Th₂ZnGa₃ (Fmmm, orthorhombic), wavelength: 633, thickness: 10 by DFT (r2SCAN) -> b* component in CIE L*a*b* color space -1, C* 3, solar absorptivity of a planar surface 45 %, luminous transmittance in daylight (10 nm film) 22 %, bandwidth of hyperbolic dispersion 0.00 eV, polarization contrast in reflectance at 633 nm 7 points